[ωB97X-D3(BJ)] transition structure for gas-phase O-atom transfer, RhCl(PF3)2 + N2O → RhOCl(PF3)2 + N2, singlet path (remark: spin-contaminated): breaking N–O bond length = 1.46 Å, breaking-bond N-O MBO = 0.78, r_Rh–O (forming bond) = 1.94 Å, Mayer bond order (MBO) of the Rh–O bond being formed = 0.70